transition-state theory on optB88-vdW//r2SCAN+rVV10 predicts that the reaction SiMe2Cl2 → SiMe2Cl* + Cl* (SiMe2Cl2 = dichlorodimethylsilane) on clean Cu(111) surface (surface cell area 0.88 nm², p = 10 Pa) (remark: r2SCAN+rVV10 missed its lab check on sticking probabilities) has a base-10 logarithm of the unimolecular rate constant from the adsorbed state in s⁻¹ at 250 °C of 3.1.
transition-state theory on optB88-vdW//r2SCAN+rVV10 predicts that the reaction O-H* + Hf(NMe2)4 → O-Hf(NMe2)3* + HNMe2 (Hf(NMe2)4 = tetrakis(dimethylamido)hafnium) at a full inhibitor layer of p-toluidine (bound by toluidine + OH* → C7H8N* + H2O; 4.2 per nm²) on amorphous HfO2 with 6.7 OH/nm² (surface cell area 1.19 nm², p = 10 Pa) (remark: not checked against measurements; from a constrained structure, not a true saddle; one patch of a glass that a learned potential made; with estimated vibrations) has a base-10 logarithm of the unimolecular rate constant from the adsorbed state in s⁻¹ at 250 °C of -47.9.
transition-state theory on rev-vdW-DF2//r2SCAN+rVV10 gives the reaction MoO2(acac)2 → MoO(acac)2* + O* (MoO2(acac)2 = bis(acetylacetonato)dioxomolybdenum) at a full inhibitor layer of butanethiol (bound by BuSH → C4H9S* + ½ H2; 6.1 per nm²), less one molecule per cell, on bare W(110) (1.48 nm² cell, gas at 10 Pa) (remark: not checked against measurements; from a constrained structure, not a true saddle; the inhibitors move aside, over an unknown barrier; the reference layer relaxed to a lower form; the top may be a constrained point on the way into the layer; with estimated vibrations) a base-10 logarithm of the unimolecular rate constant from the adsorbed state in s⁻¹ at 250 °C of -22.5.
transition-state theory on optB88-vdW//r2SCAN+rVV10 gives the reaction O-[C3H9Si]* + Ru(EtCp)(dmpd) → O-Ru(EtCp)* + [C3H9Si]dmpd (Ru(EtCp)(dmpd) = (2,4-dimethylpentadienyl)(ethylcyclopentadienyl)ruthenium) at a full inhibitor layer of (dimethylamino)trimethylsilane (bound by SiMe3(NMe2) + H* → SiC3H9* + C2H7N; 2.8 per nm²), less one molecule per cell, on amorphous SiO2 with 4.1 OH/nm² (surface cell area 1.45 nm², p = 10 Pa) (remark: not checked against measurements; a higher saddle may lie on the way; from a constrained structure, not a true saddle; one patch of a glass that a learned potential made; the slab has a lower form; with estimated vibrations) a base-10 logarithm of the unimolecular rate constant from the adsorbed state in s⁻¹ at 250 °C of -14.3.
transition-state theory on optB88-vdW//r2SCAN+rVV10 predicts that the reaction HfCp2Me2 → C12H15Hf* + H* (by C-H scission; HfCp2Me2 = bis(cyclopentadienyl)dimethylhafnium) on clean Mo(110) surface (surface cell area 1.12 nm², p = 10 Pa) (remark: r2SCAN+rVV10 missed its lab check on sticking probabilities; a lower path may exist; other bonds change too; the adsorbed molecule has a nearly broken bond; the saddle may be that of another motion; with estimated vibrations) has a base-10 logarithm of the unimolecular rate constant from the adsorbed state in s⁻¹ at 250 °C of 5.0.
transition-state theory on rev-vdW-DF2//r2SCAN+rVV10 gives the reaction N-H* + Mo(PhEt)2 → N-Mo(PhEt)(PhEt·H)* (Mo(PhEt)2 = bis(ethylbenzene)molybdenum) on amorphous Si3N4 bearing 4.3 fluorine atoms and 4.3 NH groups per square nanometer (surface cell area 1.16 nm², p = 10 Pa) (remark: this method missed its lab check on sticking probabilities; a lower path may exist; crowded by its periodic images; its edge-sharing tetrahedra may be unusually reactive; one patch of a glass that a learned potential made; the slab has a lower form; with estimated vibrations) a base-10 logarithm of the unimolecular rate constant from the adsorbed state in s⁻¹ at 250 °C of -8.2.
transition-state theory on optB88-vdW//r2SCAN+rVV10 predicts that the reaction Ru(acac)3 → Ru(acac)2* + acac* (Ru(acac)3 = tris(acetylacetonato)ruthenium) at a full inhibitor layer of (dimethylamino)trimethylsilane (bound by SiMe3(NMe2) → SiC5H14N* + ½ H2; 1.9 per nm²) on clean Ru(0001) surface (surface cell area 1.57 nm², p = 10 Pa) (remark: not checked against measurements; from a constrained structure, not a true saddle; the inhibitors move aside, over an unknown barrier; with estimated vibrations) has a base-10 logarithm of the unimolecular rate constant from the adsorbed state in s⁻¹ at 250 °C of -28.0.
transition-state theory on optB88-vdW//r2SCAN+rVV10 predicts that the reaction [C6H7N]* + MoCl5 → [C6H7N]·MoCl5 at a full inhibitor layer of aniline (bound by aniline → aniline*; 0.9 per nm²) on amorphous Al2O3 with 7.2 × 10¹⁴ F atoms/cm² (surface cell area 1.11 nm², p = 10 Pa) (remark: not checked against measurements; one patch of a glass that a learned potential made; the slab has a lower form; with estimated vibrations) has a base-10 logarithm of the unimolecular rate constant from the adsorbed state in s⁻¹ at 400 °C of 3.7.
transition-state theory on optB88-vdW//r2SCAN+rVV10 gives the reaction MoCl5 → MoCl4* + Cl* at a full inhibitor layer of methanesulfonic acid (bound by MeSO3H → CH3SO3* + ½ H2; 5.6 per nm²) on pristine TiN(100) (surface cell area 1.78 nm², p = 10 Pa) (remark: not checked against measurements; from a constrained structure, not a true saddle; the adsorbed precursor is ionized, so this holds only at about one per cell; with estimated vibrations) a base-10 logarithm of the unimolecular rate constant from the adsorbed state in s⁻¹ at 400 °C of -22.5.